{"compound": "Rb2VPAs", "space_group": "Immm, #71", "system": "external pressure of 4.5 GPa", "method": "PBE", "total DOS at the Fermi energy [states/eV per atom]": 0.384, "degree of spin polarisation around EF [%]": 33.37, "maximum local spin moment [μB]": 1.655}
{"compound": "Ti2TaNbSi2Ge2", "space_group": "Pmm2, #25", "system": "(010) plane strained biaxially by -1%", "method": "PBEsol", "total DOS at the Fermi energy [states/eV per atom]": 0.479}
{"compound": "rock-salt ScSb", "space_group": "Fm-3m, #225", "method": "PBE", "total DOS at the Fermi energy [states/eV per atom]": 0.174, "mean magnitude of the group velocity on the Fermi surface [10⁵ m/s]": 6.552, "arithmetic mean of the Voigt and Reuss shear moduli [GPa]": 34.97, "modulus of elasticity (Hill average) [GPa]": 89.23, "single-crystal elastic constant C11 [GPa]": 151.6, "single-crystal elastic constant C12 [GPa]": 23.63}
{"compound": "ZrNbC2", "space_group": "R-3m", "method": "r²SCAN", "total DOS at the Fermi energy [states/eV per atom]": 0.307, "mean magnitude of the group velocity on the Fermi surface [10⁵ m/s]": 7.260}